## Ge$_2$O$_3$(SO$_4$) (Pmn2$_1$)
r²SCAN+rVV10 and r²SCAN results
maximum e$_{31}$,f: 0.38 C/m²
maximum piezoelectric energy-harvesting figure of merit (FOM): 2.6 GPa

## MnGe(SO$_4$)$_3$ (R3c)
r²SCAN+U and HSE06 results
maximum e$_{31}$,f: 0.26 C/m²
maximum piezoelectric energy-harvesting figure of merit (FOM): 1.2 GPa

## CH$_3$NH$_3$AsO$_2$·H$_2$O (P2$_1$)
r²SCAN+rVV10 and r²SCAN results
maximum e$_{31}$,f: 0.12 C/m²
maximum piezoelectric energy-harvesting figure of merit (FOM): 0.26 GPa

## TiV$_3$O$_9$ (Cc)
r²SCAN+U and HSE06 results
maximum e$_{31}$,f: 0.40 C/m²
maximum piezoelectric energy-harvesting figure of merit (FOM): 0.6 GPa

## zirconium tungstate (Pmn2$_1$)
r2SCAN meta-GGA results
maximum e$_{31}$,f: 0.62 C/m²

## InGaCrF$_6$ (C2)
r²SCAN+U and HSE06 results
maximum e$_{31}$,f: 0.23 C/m²
maximum piezoelectric energy-harvesting figure of merit (FOM): 0.79 GPa

## K$_3$VO(CO$_3$)(O$_2$)$_2$ (Cm)
r2SCAN meta-GGA results
maximum e$_{31}$,f: 0.30 C/m²
maximum piezoelectric energy-harvesting figure of merit (FOM): 1.5 GPa

## gillespite II (BaFeSi$_4$O$_{10}$)
r²SCAN+U and HSE06 results
maximum e$_{31}$,f: 0.20 C/m²
maximum piezoelectric energy-harvesting figure of merit (FOM): 0.5 GPa

## BaFe$_2$O(BO$_3$)$_2$ (R32)
r²SCAN+U and HSE06 results
maximum e$_{31}$,f: 0.46 C/m²
maximum piezoelectric energy-harvesting figure of merit (FOM): 3.5 GPa

## alpha-hafnium tungstate
r2SCAN meta-GGA results
maximum e$_{31}$,f: 0.24 C/m²
maximum piezoelectric energy-harvesting figure of merit (FOM): 0.6 GPa

## In2AlF9 (P321)
r2SCAN meta-GGA results
maximum e$_{31}$,f: 0.34 C/m²
maximum piezoelectric energy-harvesting figure of merit (FOM): 2.2 GPa

## BaAu$_2$GeSeS$_3$ (P1)
r²SCAN+rVV10 and r²SCAN results
maximum e$_{31}$,f: 0.30 C/m²
maximum piezoelectric energy-harvesting figure of merit (FOM): 0.76 GPa